{"formula": "Ti₂AgCu", "sg": "P4mm", "xc": "GGA-PBEsol", "lattice constant a [Å]": 3.158, "unit-cell edge length c [Å]": 6.070, "crystal density [g cm⁻³]": 7.330, "mean nearest-neighbour (NN) spacing [Å]": 2.662, "minimum distance from Ag to its nearest neighbors [Å]": 2.674, "maximum first-shell Ag–neighbour separation r_max [Å]": 3.241}